Computed values

DD-PBE0 on HSE06 geometries predicts that Cl on C's site next to a vacancy of C in 4H-SiC (P63mc) (4H polytype, charge +2, spin 1/2, on the quasi-cubic site of C and the quasi-cubic site of C, about C1 symmetry, nucleus: C with 4 Si at 1.87 to 2.04 Å, 3.41 Å from the atom with the most spin) has a ¹³C isotropic hyperfine parameter a_iso of 39.1 MHz, an axial component b of the carbon-13 hyperfine tensor (A∥ = a + 2b) of 4.20 MHz and a local spin population from Voronoi analysis of 0.047 electrons.